Task: estimate the r²SCAN with semicore states result for an O atom (bonded to 4 In at 2.13 to 2.34 Å) in amorphous In-Ga oxide (In:Ga = 1:2) (defect-free, quenched sample 6) (remark: such values missed their lab check; a learned potential made the glass).
Answer: ¹⁷O C_Q -3.04 MHz

Task: estimate the LAK on r²SCAN geometries result for an O atom (bonded to 3 Ga at 1.86 to 1.97 Å) in amorphous In-Ga oxide (In:Ga = 1:1) (defect-free, quenched sample 6) (remark: such values missed their lab check; a learned potential made the glass).
Answer: ¹⁷O C_Q 4.92 MHz

Task: estimate the HSE06 on r²SCAN geometries result for an O atom (neighbours Zn at 1.83 Å (which has 4 O), Zn at 1.86 Å (4 O), Zn at 1.91 Å (4 O); 2.74 Å from the defect) at an O vacancy (charge +2; the missing O was bonded to 1 Ga and 2 Zn; nearest metals Ga at 2.4 Å, Zn at 2.7 Å, Zn at 2.7 Å, Zn at 2.7 Å and Zn at 2.8 Å) in amorphous gallium zinc oxide with an atomic Ga:Zn ratio of 1:5 (remark: such values missed their lab check; a learned potential made the glass).
Answer: ¹⁷O C_Q 3.41 MHz and EFG tensor asymmetry 0.63

Q: What does r2SCAN meta-GGA give for an O atom (neighbours Ga at 1.89 Å (which has 4 O), Ga at 1.93 Å (4 O), Zn at 2.04 Å (4 O), Zn at 2.12 Å (4 O); 2.56 Å from the defect) at an O vacancy holding one H (charge +1; as H on metal; the missing O was bonded to 2 Ga and 1 Zn; nearest metals Ga at 1.7 Å, Zn at 2.2 Å, Ga at 2.9 Å, Ga at 3.0 Å and Zn at 3.3 Å) in In-Ga-Zn oxide (amorphous, 1:2:1 metal atomic ratio) (remark: such values missed their lab check; a learned potential made the glass; includes a lasting rearrangement of the glass; the sign means little, as η is near 1)?
A: The ¹⁷O C_Q is 3.19 MHz and the EFG tensor asymmetry is 0.91.

Task: estimate the LAK on r²SCAN geometries result for an O atom (bonded to 2 Ga and 1 Zn; 3.33 Å from the defect) at an O vacancy (charge +2; the missing O was bonded to 2 Ga and 1 Zn; nearest metals Ga at 1.6 Å, Ga at 2.4 Å, Zn at 2.7 Å, Ga at 3.0 Å and Ga at 3.5 Å) in amorphous In-Ga-Zn oxide (In:Ga:Zn = 1:4:1) (remark: such values missed their lab check; a learned potential made the glass; includes a lasting rearrangement of the glass).
Answer: ¹⁷O C_Q 3.78 MHz

Task: estimate the r²SCAN with semicore states result for an O atom (bonded to 1 In, 2 Ga and 1 Zn at 1.89 to 2.44 Å) in In-Ga-Zn oxide (amorphous, 4:1:1 metal atomic ratio) (melt-quench model no. 6, without defects) (remark: such values missed their lab check; a learned potential made the glass).
Answer: ¹⁷O C_Q 1.78 MHz

Q: What does HSE06 on r²SCAN geometries give for an O atom (bonded to 1 In and 3 Zn; to 1 In and 4 Zn without the defect; 2.75 Å from the defect) at an O vacancy holding one H (charge -1; as H on metal; the missing O was bonded to 2 In and 1 Zn; nearest metals In at 1.8 Å, In at 1.9 Å, Zn at 2.2 Å, Ga at 3.3 Å and Zn at 3.5 Å) in a-InGaZnO₄ model prepared by cooling at 3 K/ps (remark: such values missed their lab check; a learned potential made the glass; it may ionize in a larger cell; metals trap two of the electrons, and in HSE06 such forms are almost never as stable as charge +1)?
A: The ¹⁷O C_Q is 2.21 MHz.

Q: What does LAK on r²SCAN geometries give for an O atom (bonded to 1 In and 3 Ga; to 3 Ga without the defect; 2.62 Å from the defect) at an O vacancy holding two H (charge +2; as one H on metal and a hydroxyl; the missing O was bonded to 2 In, 1 Ga and 1 Zn; nearest metals Zn at 1.8 Å, Ga at 1.9 Å, In at 2.8 Å, In at 2.8 Å and In at 3.2 Å) in In-Ga-Zn oxide (amorphous, 3:2:1 metal atomic ratio) (remark: such values missed their lab check; a learned potential made the glass; the sign means little, as η is near 1)?
A: The ¹⁷O C_Q is 3.66 MHz.

Q: What does LAK on r²SCAN geometries give for an O atom (bonded to 3 Ga; 2.57 Å from the defect) at an O vacancy holding one H (charge -1; as H on metal; the missing O was bonded to 3 Ga; nearest metals Ga at 2.0 Å, Ga at 2.2 Å, Ga at 2.2 Å, Ga at 3.4 Å and In at 3.5 Å) in amorphous In-Ga oxide (In:Ga = 1:5) (remark: such values missed their lab check; a learned potential made the glass; it may ionize in a larger cell; metals trap two of the electrons, and in HSE06 such forms are almost never as stable as charge +1)?
A: The ¹⁷O C_Q is 5.75 MHz.

Task: estimate the HSE06 on r²SCAN geometries result for an O atom (bonded to 1 In and 2 Ga; 2.72 Å from the defect) at an O vacancy holding one H (charge -1; as H on metal; the missing O was bonded to 3 In and 1 Ga; nearest metals Ga at 2.0 Å, In at 2.3 Å, In at 2.3 Å, In at 2.4 Å and Ga at 2.8 Å) in In-Ga-Zn oxide (amorphous, 2:3:1 metal atomic ratio) (remark: such values missed their lab check; a learned potential made the glass; it may ionize in a larger cell; metals trap two of the electrons, and in HSE06 such forms are almost never as stable as charge +1; includes a lasting rearrangement of the glass).
Answer: ¹⁷O C_Q 5.87 MHz

Task: estimate the HSE06 on r²SCAN geometries result for an O atom (bonded to 3 In; to 4 In without the defect; 3.26 Å from the defect) at an O vacancy with one H 3.7 Å away (charge -1; as H on metal; the missing O was bonded to 3 In; the metals nearest to the vacant site are In at 1.9 Å, In at 2.0 Å, In at 2.4 Å, In at 2.7 Å and Zn at 4.0 Å) in amorphous indium zinc oxide with an atomic In:Zn ratio of 5:1 (remark: such values missed their lab check; a learned potential made the glass; the structure isn't a minimum in HSE06; it may ionize in a larger cell; metals trap two of the electrons, and in HSE06 such forms are almost never as stable as charge +1; the sign means little, as η is near 1).
Answer: ¹⁷O C_Q -4.90 MHz

Q: What does LAK on r²SCAN geometries give for an O atom (bonded to 2 Ga and 1 Zn at 1.83 to 1.99 Å) (the lower in coupling of 2 such) in amorphous gallium zinc oxide with an atomic Ga:Zn ratio of 2:1 (melt-quench model no. 4, without defects) (remark: such values missed their lab check; a learned potential made the glass)?
A: The ¹⁷O C_Q is 4.28 MHz.

Task: estimate the LAK on r²SCAN geometries result for an O atom (bonded to 3 In and 1 Zn; 3.86 Å from the defect) at interstitial H (charge +1; as a hydroxyl; nearest metals Zn at 2.5 Å, In at 2.7 Å, In at 2.8 Å, In at 2.8 Å and In at 3.4 Å) in In-Ga-Zn oxide (amorphous, 10:1:1 metal atomic ratio) (remark: such values missed their lab check; a learned potential made the glass).
Answer: ¹⁷O C_Q 3.86 MHz

Task: estimate the r2SCAN meta-GGA result for an O atom (bonded to 2 Ga and 1 Zn; 3.98 Å from the defect) at an O vacancy (charge 0; the missing O was bonded to 3 Ga; nearest metals Ga at 1.5 Å, Ga at 1.7 Å, Ga at 2.4 Å, Ga at 3.1 Å and Ga at 3.4 Å) in amorphous gallium zinc oxide with an atomic Ga:Zn ratio of 5:1 (remark: such values missed their lab check; a learned potential made the glass; the sign means little, as η is near 1).
Answer: ¹⁷O C_Q -5.17 MHz and EFG tensor asymmetry 0.90

Q: What does HSE06 on r²SCAN geometries give for an O atom (bonded to 3 In and 1 Ga; 2.78 Å from the defect) at an O vacancy holding one H (charge +1; as H on metal; the missing O was bonded to 3 In; nearest metals In at 2.2 Å, In at 2.5 Å, In at 2.6 Å, In at 2.8 Å and Ga at 3.0 Å) in amorphous In-Ga oxide (In:Ga = 3:1) (remark: such values missed their lab check; a learned potential made the glass)?
A: The ¹⁷O C_Q is 2.80 MHz.

Q: What does LAK on r²SCAN geometries give for an O atom (bonded to 1 In, 1 Ga and 1 Zn; to 2 In, 1 Ga and 1 Zn without the defect; 3.22 Å from the defect) at an O vacancy (charge +2; the missing O was bonded to 2 In and 2 Zn; nearest metals In at 2.2 Å, Zn at 2.5 Å, Zn at 2.5 Å, Zn at 2.9 Å and Zn at 3.2 Å) in amorphous In-Ga-Zn oxide (In:Ga:Zn = 5:1:6) (remark: such values missed their lab check; a learned potential made the glass; includes a lasting rearrangement of the glass)?
A: The ¹⁷O C_Q is 5.17 MHz.

Task: estimate the HSE06 on r²SCAN geometries result for an O atom (bonded to 2 In, 1 Ga and 1 Zn; 3.65 Å from the defect) at interstitial H (charge +1; as a hydroxyl; nearest metals In at 2.5 Å, In at 2.7 Å, In at 2.8 Å, Zn at 2.9 Å and Zn at 3.1 Å) in In-Ga-Zn oxide (amorphous, 2:1:3 metal atomic ratio) (remark: such values missed their lab check; a learned potential made the glass).
Answer: ¹⁷O C_Q 1.43 MHz

Q: What does HSE06 on r²SCAN geometries give for an O atom (bonded to 2 Ga and 1 Zn; to 2 Ga and 2 Zn without the defect; 2.72 Å from the defect) at an O vacancy (charge 0; the missing O was bonded to 4 Zn; nearest metals Zn at 1.8 Å, Zn at 1.8 Å, Zn at 1.9 Å, Zn at 3.0 Å and Ga at 3.3 Å) in amorphous gallium zinc oxide with an atomic Ga:Zn ratio of 1:1 (remark: such values missed their lab check; a learned potential made the glass)?
A: The ¹⁷O C_Q is -3.59 MHz.

Q: What does HSE06 on r²SCAN geometries give for an O atom (neighbours In at 2.16 Å (which has 5 O), In at 2.18 Å (4 O), In at 2.27 Å (5 O), In at 2.30 Å (6 O); 2.48 Å from the defect) at an O vacancy holding one H (charge +1; as H on metal; the missing O was bonded to 2 In and 1 Ga; nearest metals In at 1.9 Å, Ga at 2.0 Å, In at 2.5 Å, In at 3.4 Å and In at 3.4 Å) in amorphous indium gallium oxide with an atomic In:Ga ratio of 2:1 (remark: such values missed their lab check; a learned potential made the glass)?
A: The ¹⁷O C_Q is -1.95 MHz and the EFG tensor asymmetry is 0.58.

Task: estimate the HSE06 on r²SCAN geometries result for an O atom (bonded to 1 In and 3 Zn; 2.93 Å from the defect) at an O vacancy holding one H (charge -1; as H on metal; the missing O was bonded to 1 In and 2 Zn; nearest metals Zn at 1.8 Å, In at 2.4 Å, Zn at 2.4 Å, In at 3.4 Å and Zn at 3.7 Å) in amorphous indium zinc oxide with an atomic In:Zn ratio of 1:1 (remark: such values missed their lab check; a learned potential made the glass; it may ionize in a larger cell; metals trap two of the electrons, and in HSE06 such forms are almost never as stable as charge +1).
Answer: ¹⁷O C_Q -1.94 MHz

Q: What does HSE06 on r²SCAN geometries give for an O atom (neighbours In at 2.00 Å (which has 4 O), In at 2.12 Å (6 O), In at 2.16 Å (6 O); 2.0 Å from the defect) at an O vacancy (charge +2; the missing O was bonded to 3 In and 1 Zn; nearest metals In at 2.0 Å, Zn at 2.4 Å, In at 2.5 Å, In at 2.6 Å and Zn at 3.2 Å) in amorphous indium zinc oxide with an atomic In:Zn ratio of 2:1 (remark: such values missed their lab check; a learned potential made the glass)?
A: The ¹⁷O C_Q is 5.72 MHz and the EFG tensor asymmetry is 0.85.

Q: What does r2SCAN meta-GGA give for an O atom (bonded to 2 In and 2 Zn; 3.78 Å from the defect) at interstitial H (charge -1; as a hydroxyl; nearest metals Zn at 2.5 Å, Zn at 2.5 Å, Zn at 2.7 Å, Ga at 2.8 Å and In at 3.1 Å) in In-Ga-Zn oxide (amorphous, 1:1:2 metal atomic ratio) (remark: such values missed their lab check; a learned potential made the glass; it may ionize in a larger cell; metals trap two of the electrons, and in HSE06 such forms are almost never as stable as charge +1; includes a lasting rearrangement of the glass)?
A: The ¹⁷O C_Q is -2.08 MHz and the EFG tensor asymmetry is 0.65.

Task: estimate the LAK on r²SCAN geometries result for an O atom (bonded to 1 In, 1 Ga and 2 Zn at 1.87 to 2.28 Å) in In-Ga-Zn oxide (amorphous, 1:1:4 metal atomic ratio) (melt-quench model no. 6, without defects) (remark: such values missed their lab check; a learned potential made the glass).
Answer: ¹⁷O C_Q 1.49 MHz

Q: What does LAK on r²SCAN geometries give for an O atom (bonded to 2 In and 1 Zn; to 2 In and 2 Zn without the defect; 2.89 Å from the defect) at an O vacancy holding one H (charge -1; as H on metal; the missing O was bonded to 3 In and 1 Zn; nearest metals Zn at 1.8 Å, In at 1.9 Å, Zn at 2.0 Å, In at 2.8 Å and In at 3.7 Å) in amorphous indium zinc oxide with an atomic In:Zn ratio of 1:3 (remark: such values missed their lab check; a learned potential made the glass; it may ionize in a larger cell; metals trap two of the electrons, and in HSE06 such forms are almost never as stable as charge +1; includes a lasting rearrangement of the glass)?
A: The ¹⁷O C_Q is 4.01 MHz.